Computed values

HSE predicts that Mo at an interstitial site (Mo_i) in 4H-silicon carbide (4H polytype, charge +2, spin 1, about Cs symmetry, nucleus: C with 4 Si at 1.86 to 2.07 Å and 1 Mo at 2.13 Å, 2.13 Å from the atom with the most spin) (remark: the ground state is unsure) has a smallest-magnitude principal component of the carbon-13 HFC tensor of 5.20 MHz, an intermediate-magnitude principal value of the ¹³C hyperfine tensor of -5.30 MHz, a ¹³C hyperfine principal value Azz (largest in magnitude) of 6.60 MHz and a core-polarization contribution to the ¹³C isotropic hyperfine coupling constant of -9.33 MHz.